Simulation summary

Calculations on a neutral O vacancy (V(O)) (4-fold site) in Be4 O7 Te1 [No. 216] (48-atom cell) with PBE yield an average outward movement of the atoms coordinating the defect site of -0.029 Å and a max. displacement of host atoms of 0.029 Å.
Calculations on a neutral N vacancy (V(N)) (site 2 of 4) in ordered In0.25Ga0.75N [No. 156] (32-atom cell) with r2SCAN yield an average outward movement of the atoms coordinating the defect site of -0.043 Å and a max. displacement of host atoms of 0.159 Å.
With PBEsol, we obtain for a neutral Cd vacancy (V(Cd)) (site 7 of 8) in ordered CdSe0.625Te0.375 [No. 8] (32-atom cell) an average outward movement of the atoms coordinating the defect site of -0.179 Å and a max. displacement of host atoms of 0.322 Å.
With PBE, we obtain for a neutral W vacancy (V(W)) in ordered W0.25Mo0.75N [No. 164] (32-atom cell) an average outward movement of the atoms coordinating the defect site of 0.003 Å and a max. displacement of host atoms of 0.107 Å.
With PBEsol, we obtain for a neutral Ca vacancy in Ca2NBr [R-3m] (under +2.25% of biaxial strain in the (0001) plane (on the ordered crystal's own axes), 28-atom cell) an average outward movement of the atoms coordinating the defect site of 0.251 Å and a max. displacement of host atoms of 0.252 Å.
Calculations on neutral Bi on the Te site (Bi(Te)) (site 6 of 7) in Bi1 Ge1 Sb3 Te7 [No. 156] (36-atom cell) with rVV10 yield an average outward movement of the atoms coordinating the defect site of -0.028 Å and a max. displacement of host atoms of 0.058 Å.
With PBEsol, we obtain for a neutral As vacancy (V(As)) (site 1 of 3) in As3 Ga1 In5 Sb3 [No. 6] (24-atom cell) an average outward movement of the atoms coordinating the defect site of -0.209 Å and a max. displacement of host atoms of 0.860 Å.
Calculations on a neutral Ca vacancy in calcite CaCO3 [R-3c] (40-atom cell) with r2SCAN yield an average outward movement of the atoms coordinating the defect site of 0.138 Å and a max. displacement of host atoms of 0.163 Å.
With PBE, we obtain for a neutral Ga vacancy (V(Ga)) (site 2 of 2) in ordered Al0.5Ga0.5P [No. 115] (24-atom cell) an average outward movement of the atoms coordinating the defect site of -0.014 Å and a max. displacement of host atoms of 0.055 Å.
With PBE, we obtain for a neutral In vacancy in InGaAl2O6 [R3] (40-atom cell) an average outward movement of the atoms coordinating the defect site of 0.105 Å and a max. displacement of host atoms of 0.234 Å.
With LDA, we obtain for a neutral Sb vacancy (V(Sb)) in ordered Sb0.5As1.5In [No. 187] (24-atom cell) an average outward movement of the atoms coordinating the defect site of 0.020 Å and a max. displacement of host atoms of 0.158 Å.
With PBEsol, we obtain for neutral Mg on the Au site (Mg(Au)) in B2 AuMg [No. 221] (32-atom cell) an average outward movement of the atoms coordinating the defect site of 0.107 Å and a max. displacement of host atoms of 0.136 Å.
Calculations on a neutral N vacancy (V(N)) in Mo1 N3 W2 [No. 155] (24-atom cell) with r2SCAN yield an average outward movement of the atoms coordinating the defect site of -0.031 Å and a max. displacement of host atoms of 0.055 Å.
Calculations on a neutral O vacancy (V(O)) (site 1 of 2) in copper gallium oxide [No. 33] (32-atom cell) with PBEsol yield an average outward movement of the atoms coordinating the defect site of -0.250 Å and a max. displacement of host atoms of 0.933 Å.
With PBE, we obtain for a neutral In vacancy (V(In)) in ordered In0.5Ga0.5P0.5As0.5 [No. 21] (under -2.4% of biaxial strain in the (110) plane (on the ordered crystal's own axes), 32-atom cell) an average outward movement of the atoms coordinating the defect site of -0.363 Å and a max. displacement of host atoms of 0.403 Å.
Calculations on a neutral Br vacancy (V(Br)) in ordered K0.5Na0.5BrF4 [No. 97] (24-atom cell) with PBE yield an average outward movement of the atoms coordinating the defect site of 0.922 Å and a max. displacement of host atoms of 1.898 Å.
With r2SCAN, we obtain for a neutral O vacancy (V(O)) (next to 4 Mg and 2 Zn) in ordered Mg0.75Zn0.25O [No. 221] (32-atom cell) an average outward movement of the atoms coordinating the defect site of -0.040 Å and a max. displacement of host atoms of 0.268 Å.
With PBEsol, we obtain for a neutral Se vacancy (V(Se)) (site 2 of 3) in aluminium selenide [No. 9] (30-atom cell) an average outward movement of the atoms coordinating the defect site of -0.021 Å and a max. displacement of host atoms of 1.196 Å.
Calculations on a neutral Mg vacancy (V(Mg)) in Li11 Mg1 [No. 187] (48-atom cell) with PBEsol yield an average outward movement of the atoms coordinating the defect site of -0.008 Å and a max. displacement of host atoms of 0.025 Å.
Calculations on neutral S on the W site (S(W)) in ordered Mo0.5W0.5S0.5Se1.5 [No. 156] (24-atom cell) with PBE+D3(BJ) yield an average outward movement of the atoms coordinating the defect site of 0.087 Å and a max. displacement of host atoms of 0.178 Å.
With PBEsol, we obtain for a neutral O vacancy (site 2 of 4) in CdZn3O4 [P3m1] (32-atom cell) an average outward movement of the atoms coordinating the defect site of -0.141 Å and a max. displacement of host atoms of 0.317 Å.
With PBE+D3(BJ), we obtain for a neutral Ta vacancy (V(Ta)) in Mo1 S4 Ta1 [No. 187] (under +1% of biaxial strain in the (0001) plane, 24-atom cell) an average outward movement of the atoms coordinating the defect site of 0.034 Å and a max. displacement of host atoms of 0.072 Å.
Calculations on a neutral Sb vacancy (V(Sb)) in filled skutterudite EuOs4Sb12 (34-atom cell) with PBE yield an average outward movement of the atoms coordinating the defect site of 0.194 Å and a max. displacement of host atoms of 0.276 Å.
Calculations on neutral Sc on the Y site (Sc(Y)) in In1 N3 Sc1 Y1 [No. 156] (24-atom cell) with PBEsol yield an average outward movement of the atoms coordinating the defect site of -0.063 Å and a max. displacement of host atoms of 0.066 Å.